We ran r2SCAN meta-GGA on ZnGaAlF6 [P312] and found that its ΔEf is -2.9 eV/atom.

When FrPH [P1] is calculated with r2SCAN+rVV10, the ΔEf is -0.4 eV/atom.

When LaYRh4 [F-43m] is calculated with r2SCAN meta-GGA, the ΔEf is -0.7 eV/atom.

When CsNpI6 [R-3m] is calculated with r2SCAN+rVV10, the ΔEf is -1.1 eV/atom.

We ran r2SCAN+rVV10 on NaTlCdTe2 [C2/m] and found that its ΔEf is -0.6 eV/atom.

When KLiTcF6 [P-31c] is calculated with r2SCAN meta-GGA, the ΔEf is -2.8 eV/atom.

When C12H13ClN2O4 [P-1] is calculated with r2SCAN+rVV10, the ΔEf is -0.4 eV/atom.

We ran r2SCAN+rVV10 on FrBaNbS4 [P21/m] and found that its ΔEf is -1.7 eV/atom.

We ran r2SCAN meta-GGA on La3Ga2 [C2/c] and found that its ΔEf is -0.6 eV/atom.

When YScAl2 [P4/mmm] is calculated with r2SCAN meta-GGA, the ΔEf is -0.5 eV/atom.

We ran r2SCAN meta-GGA on Ca2Rh2Sn [C2/c] and found that its ΔEf is -0.7 eV/atom.

When Fe3RuAl4 [P4/mmm] is calculated with r2SCAN meta-GGA, the ΔEf is -0.3 eV/atom.